Calculated properties

Q: What does HSE06 on r2SCAN geometries give for an O atom (bonded to 2 In and 1 Ga; 3.94 Å from the defect) at interstitial H (charge +1; as a hydroxyl; nearest metals Ga at 2.4 Å, In at 2.6 Å, In at 2.7 Å, In at 2.9 Å and In at 3.1 Å) in non-crystalline In-Ga oxide of metal composition In:Ga = 3:1 (remark: such values missed their lab check; a learned potential made the glass)?
A: The ¹⁷O quadrupolar coupling constant C_Q is 4.14 MHz.